{"formula": "Mg3SSe2", "sg": "P-3m1, no. 164", "xc": "LDA", "effective mass of electrons [m₀]": 0.29}
{"formula": "GaAlAs2", "sg": "Cm", "case": "+0.8% uniaxial strain along [100]", "xc": "PBEsol", "effective mass of electrons [m₀]": 0.07}
{"formula": "Zn7S4Se3", "sg": "R3m", "xc": "mBJ", "effective mass of electrons [m₀]": 0.24}
{"formula": "zinc metasilicate", "sg": "C2/m, no. 12", "case": "-2.25% uniaxial strain along [010], other dimensions held", "xc": "PW91", "effective mass of electrons [m₀]": 0.32}
{"formula": "WMo3O12", "sg": "Pm", "case": "+1.5% biaxial strain in the (001) plane, other dimensions held", "xc": "rVV10", "effective mass of electrons [m₀]": 1.15}
{"formula": "ordered GaSe0.5S0.5", "sg": "P-6m2, no. 187", "xc": "LDA", "effective mass of electrons [m₀]": 0.14}
{"formula": "ordered CdS0.5Se0.5", "sg": "R3m, no. 160", "case": "+1% biaxial strain in the (0001) plane", "xc": "vdW-DF", "effective mass of electrons [m₀]": 0.08}
{"formula": "LuInN2", "sg": "P3m1, no. 156", "xc": "LDA", "effective mass of electrons [m₀]": 0.15}
{"formula": "ordered Hf0.25Zr0.75O2", "sg": "I4/mmm, no. 139", "xc": "PBEsol", "effective mass of electrons [m₀]": 0.80}
{"formula": "HfZrSn2O8", "sg": "Pmmm", "xc": "PBE", "effective mass of electrons [m₀]": 0.30}
{"formula": "CdZn3O4", "sg": "Cm", "xc": "TASK", "effective mass of electrons [m₀]": 0.22}
{"formula": "MgCaCl4", "sg": "P2/m", "xc": "PBE+D3(BJ)", "effective mass of electrons [m₀]": 0.51}
{"formula": "CdIn2Se2Te2", "sg": "C2, no. 5", "case": "+1.5% uniaxial strain along [100]", "xc": "PBEsol+D3(BJ)", "effective mass of electrons [m₀]": 0.08}
{"formula": "InScO3", "sg": "R32, no. 155", "xc": "WC", "effective mass of electrons [m₀]": 0.35}
{"formula": "K3PCl6", "sg": "Fm-3m, no. 225", "xc": "LDA", "effective mass of electrons [m₀]": 0.59}
{"formula": "ordered Sc0.5In0.5N", "sg": "R-3m, no. 166", "case": "+3% uniaxial strain along [0001]", "xc": "optB88-vdW", "remark": "doubtful", "effective mass of electrons [m₀]": 0.22}